rhombohedral intermetallic Ni$_{2}$ZnGa$_{4}$ [R$\bar{3}$m, #166] | r²SCAN | ε$_{2}$ at 3 eV excluding the intraband (Drude) term: 18 | ε$_{2}$ at 5 eV excluding the intraband (Drude) term: 5.7
Ti2Ta2Nb3 [C2/m] | r²SCAN | ε$_{2}$ at 0.5 eV excluding the intraband (Drude) term: 143 | ε$_{2}$ at 0.75 eV excluding the intraband (Drude) term: 85 | ε$_{2}$ at 1 eV excluding the intraband (Drude) term: 51 | ε$_{2}$ at 1.25 eV excluding the intraband (Drude) term: 28 | ε$_{2}$ at 1.5 eV excluding the intraband (Drude) term: 19 | ε$_{2}$ at 2 eV excluding the intraband (Drude) term: 13